Computed values

r²SCAN run on TaScCa2O6 (space group R3, no. 146) finished: static dielectric constant ε0 = 24
r²SCAN run on AlYO3 perovskite finished: static dielectric constant ε0 = 17; vs measured: static permittivity = 16 (298 K)
r²SCAN run on beta-HfB2O5 finished: static dielectric constant ε0 = 11
r²SCAN run on Nd3Si6N11 (space group P4bm, no. 100) finished: static dielectric constant ε0 = 13
r²SCAN+U, with HSE06's ε∞ run on monoclinic WNiO4 finished: static dielectric constant ε0 = 15; vs measured: static permittivity = 13.6 (298 K, epsilon22 component, 5-500 kHz)
r²SCAN run on HfThO4 (space group P2/c, no. 13) finished: static dielectric constant ε0 = 20
r²SCAN run on stishovite (SiO2) finished: static dielectric constant ε0 = 11; vs measured: SiO2 (amorphous, fused quartz): static permittivity = 3.9 (at 1 MHz)
HSE run on TaHfYO6 (space group P2_12_12_1, no. 19) finished: static dielectric constant ε0 = 24